orthorhombic AuK₂Br₂Cl₂ [Cmmm] by r2SCAN+SOC -> formation energy per atom -1.4 eV atom⁻¹